DFT results

Formula, Method, Remark, Result
RhAs/Si(001) interface, r2SCAN with HSE06 band edges, this method failed its lab check, φBn 0.63 eV; φBp 0.49 eV
cubic PrMg2(100) grown on monoclinic GaTe(20-1), r2SCAN+rVV10, -, shortest film–substrate distance 2.69 Å; potential step due to the interface dipole -1.50 eV
GaAsSb (43.75% Sb)/InGaAs (43.75% In) heterostructure (substrate: In0.4375Ga0.5625As(001)), HSE06 + spin-orbit coupling, -, conduction band step from GaAs0.5625Sb0.4375 to In0.4375Ga0.5625As -0.412 eV; valence band step from In0.4375Ga0.5625As to GaAs0.5625Sb0.4375 0.358 eV; calculated Eg(GaAs0.5625Sb0.4375) 0.765 eV; calculated Eg(In0.4375Ga0.5625As) 0.710 eV
"Er3Si5/Si(001) interface, with interfacial N", r2SCAN with HSE06 band edges, this method failed its lab check; 4f levels left out, φBn 0.30 eV; φBp 0.82 eV
orthorhombic AlGaN2(010) [wurtzite (10-10)] grown on rhombohedral CuGaO2(11-20), r2SCAN+rVV10, -, interface separation energy 2.72 J/m2; shortest film–substrate distance 1.86 Å; potential step due to the interface dipole 0.78 eV
crystalline Ta3ZrN4 on amorphous ZrO2 with 7 O/nm² between them, r2SCAN with HSE06 band edges, a learned potential made the glass; doubtful, φBp 3.493 eV
film of cubic NaF(100) on SiO2(001) (P41212), r2SCAN+rVV10 with HSE06 band edges, -, valence band step from SiO2 to NaF -0.01 eV; conduction band step from SiO2 to NaF 1.27 eV
VCoSi/H-terminated diamond(001) interface, DFT (r2SCAN), -, specific interface energy γi 2.64 J/m2